DFT results

When the radium zinc tungsten oxide Ra<sub>2</sub>ZnWO<sub>6</sub> in P6<sub>3</sub>mc is calculated with r2SCAN, the density ρ is 9.05 g/cm³, the decomposition energy ΔE<sub>d</sub> (compound minus competing phases) is 15 meV/atom and the atomisation energy per atom is 5.54 eV per atom.
When the cadmium nickel fluoride CdNiF<sub>5</sub> in C2/c is calculated with r2SCAN+U, the enthalpy of formation is -2.12 eV per atom.
When Rb<sub>2</sub>K<sub>2</sub>O(O<sub>2</sub>) in C2/m is calculated with HSE06, the theoretical band gap is 2.98 eV.
We ran HSE06+D3 on Tl<sub>5</sub>Se<sub>2</sub>Br in I4/mcm and found that its theoretical minimum direct band gap is 0.34 eV, its density ρ is 9.04 g/cm³ and its decomposition energy ΔE<sub>d</sub> (compound minus competing phases) is -12 meV/atom.
When Ba4CoNbO8 in Cmmm is calculated with r2SCAN+U, the magnetic moment is 0.00 μB/atom.
We ran r2SCAN+rVV10 on LiBa<sub>2</sub>O<sub>2</sub>Br in I4/mmm and found that its magnetic moment is 0.00 μB/atom.
We ran r2SCAN+U on the potassium cobalt oxide K<sub>2</sub>Co<sub>2</sub>O<sub>5</sub> in Cmce and found that its atomic volume is 18.7 Å³/atom.
When the strontium copper chloride SrCu<sub>2</sub>Cl<sub>6</sub> in P-1 is calculated with r2SCAN+rVV10, the maximum magnetic moment on an individual atom is 0.57 μ_B, the net magnetization is 0.00 T and the energy change from FM to the most stable non-FM ordering is -2 meV per magnetic atom.
We ran r2SCAN+U on FeB<sub>2</sub>O<sub>4</sub> in Pc and found that its maximum magnetic moment on an individual atom is 3.36 μ_B, its net magnetization is 0.00 T and its energy change from FM to the most stable non-FM ordering is -9 meV per magnetic atom.
We ran PBE0 on the rubidium hafnium fluoride Rb<sub>2</sub>HfF<sub>6</sub> in R-3 and found that its magnetic moment is 0.00 μB/atom.
When PbBiO<sub>2</sub>F in P2<sub>1</sub>/m is calculated with r2SCAN, the atomic volume is 17.9 Å³/atom.
When the cesium manganese gallium fluoride CsMnGaF<sub>6</sub> in Imma is calculated with r2SCAN+U, the density ρ is 4.26 g/cm³ and the decomposition energy ΔE<sub>d</sub> (compound minus competing phases) is 7 meV/atom.
We ran HSE06 on the cesium thallium oxide CsTlO<sub>2</sub> in R3m and found that its theoretical minimum direct band gap is 2.25 eV.
We ran r2SCAN+rVV10 on K2MgF4 in I4/mmm and found that its enthalpy of formation is -3.44 eV per atom.
We ran r2SCAN on the lithium vanadium boride LiVB<sub>4</sub> in P6/mmm and found that its enthalpy of formation is -0.50 eV per atom.
We ran r2SCAN on the barium cobalt fluoride Ba<sub>2</sub>CoF<sub>6</sub> in Fm-3m and found that its density ρ is 5.54 g/cm³, its decomposition energy ΔE<sub>d</sub> (compound minus competing phases) is 58 meV/atom and its atomisation energy per atom is 5.05 eV per atom.